First-principles data

Crystal, Space group, Method, Mean atomic volume [A^3/atom]
tetragonal CsBa₂Al₂F₁₁, No. 139, r²SCAN, 16
monoclinic IrVO₅, No. 15, r²SCAN+U, 13